| Compound | Symmetry | Functional | Density of electronic states g(E) within roughly 0.4 eV on either side of the Fermi level [states/eV per atom] |
|---|---|---|---|
| Au7Pd2In2 | Immm | SCAN+rVV10 | 0.307 |